compound & space group & method & remark & volume [Å³/atom] \\
\hline
monoclinic Sr$_{2}$Pd$_{6}$Sn & C2/m & r2SCAN+rVV10 & - & 19.8 \\
Co7Ag3 & Amm2 & r²SCAN & - & 13.2 \\
monoclinic Zr$_{4}$Ta$_{2}$C$_{5}$ & C2/m & MACE-MPA-0 (machine-learned potential) & - & 13.4 \\
rhombohedral CoCu$_{2}$Al$_{4}$ & R$\bar{3}$m & EAM (force field) & doubtful: it relaxed to a cell whose proportions differ from the given one's by over 8% & 14.5 \\